Calculated properties

According to MACE-MPA-0 (machine-learned potential), Li2TlAsO4 in I-42m, no. 121 has a polycrystalline shear modulus in the Voigt-Reuss-Hill approximation of 14.22 GPa, a Young's modulus E in the Hill approximation of 39.17 GPa, an elastic tensor component C11 of 83.31 GPa, an elastic tensor component C12 of 55.75 GPa, an elastic tensor component C13 of 36.36 GPa and an elastic tensor component C33 of 67.16 GPa.